Formula  Functional  Remark  Segregation energy from the same defect in bulk NiAl (negative if bound) [eV]
diffusion of the interstitial C along the Σ9 (221)[1-10] symmetric tilt grain boundary in CsCl-type NiAl  r2SCAN meta-GGA  not checked against measurements  -1.14